We ran r²SCAN+rVV10 on the reaction O-WF5* + H2S → O-WF4(SH)* + HF (co-reactant's ligand exchange; following O-H* + WF6 → O-WF5* + HF; the grafted W is bonded to one O of the surface) on (101)-oriented alpha-cristobalite SiO2 with a silanol number of 4.9 OH/nm2 (all single silanols) (1.63 nm² supercell) (remark: charges from the smooth valence density) and found that its Bader charge of the reacting O atom at the transition state is -1.45 e, its Bader charge of the reacting W atom at the transition state is 3.19 e, its Bader charge of the reacting F atom at the transition state is -0.74 e and its Bader charge of the reacting S atom at the transition state is -0.33 e. We ran r²SCAN+rVV10 on the reaction O-H* + Zn(iPr)2 → O-Zn(iPr)* + C3H8 (first ligand exchange) on hydroxylated wurtzite ZnO(0001), with 5.6 bridging OH per nm² (1.08 nm² cell) (remark: the polar slab has an unscreened field) and found that its Bader charge of the reacting O atom at the transition state is -1.24 e, its Bader charge of the reacting H atom at the transition state is 0.42 e, its Bader charge of the reacting Zn atom at the transition state is 1.00 e and its Bader charge of the reacting C atom at the transition state is -0.28 e.